crystal; space group; system; functional; remark; result
c-BP; -; argon interstitial (Ar_i); G₀W₀@r²SCAN + r²SCAN relaxation energies; "the carriers may be the host's own; a lower state may be missing; not converged with the cell's size; not checked against measurements"; transition level above valence band (+1/0) 0.81 eV
rhodium interstitial in hydrogenated SiCN glass, 21 at.% hydrogen; -; Fermi level at the middle of the band gap; HSE06 on r²SCAN geometries; "not checked against measurements; the glass is a bond-switching model; no lower charge was tried; the guest binds to a flaw of the glass in some cells"; most stable charge state -1 e
amorphous InZnO_x (In/Zn = 1/2); -; "O atom (bonded to 1 In and 3 Zn; 3.43 Å from the defect) at an O vacancy with one H 2.4 Å away (charge -1; as H on metal; the missing O was bonded to 2 In and 2 Zn; the metals nearest to the vacant site are In at 1.8 Å, Zn at 2.2 Å, In at 2.4 Å, Zn at 2.4 Å and Zn at 3.5 Å)"; LAK on r²SCAN geometries; "such values missed their lab check; a learned potential made the glass; it may ionize in a larger cell; metals trap two of the electrons, and in HSE06 such forms are almost never as stable as charge +1"; quadrupole coupling C_Q of ¹⁷O 1.76 MHz
zinc-blende SiGe; F-43m; C on Si's site next to a vacancy of Ge, an ordered alloy, net spin 1 μB at charge -1 and 0 μB at charge -2; r²SCAN; the same atoms are lower as another defect; "mass-weighted displacement ΔQ between the charge states (-1/-2) 1.47 amu^½ Å; largest displacement of an atom between the charge states (-1/-2) 0.20 Å"